- bixbyite indium oxide, Mg_In–V_In complex, charge -1, spin 1/2, on the In site with 6 O at a mean 2.18 Å and the In site with 6 O at a mean 2.19 Å, about C1 symmetry, nucleus: In with 6 O at 2.09 to 2.49 Å, 3.33 Å from the atom with the most spin: r²SCAN on HSE06 geometries quadrupolar coupling constant C_Q of ¹¹⁵In 294 MHz, net spin within the atom's Voronoi cell -0.001 electrons
- IGZO (InGaZnO4) (space group No. 10), N_i, Ga and Zn ordered in rows, charge +1, spin 1, about Cs symmetry, nucleus: In with 5 O at 2.09 to 2.26 Å and 1 N at 2.26 Å, 2.26 Å from the atom with the most spin, mean of 2 alike: PBEsol on HSE06 geometries (remark: this charge is never the stable one) quadrupolar coupling constant C_Q of ¹¹⁵In 172 MHz, net spin within the atom's Voronoi cell 0.035 electrons